tetragonal Rh4Ti3Sc (P4/mmm) by DFT-r2SCAN → ε_1 at 633 nm 1.1, dielectric loss factor ε″ at 633 nm wavelength 16
hexagonal Cr3ZrGe2 (P63/mmc) by DFT-r2SCAN → Im ε_inter at ħω = 3 eV 17, Im ε_inter at ħω = 5 eV 10
rhombohedral ScLiS2 (R-3m) by DFT-r2SCAN → average Bader volume per Li atom 3.7 Å^3, average Bader volume per Sc atom 9.9 Å^3, average Bader volume per S atom 29.0 Å^3
monoclinic MnCe2Tl3Se6 (C2/m) by r2SCAN+rVV10 → calculated band-gap energy (incl. SOC) 0.00 eV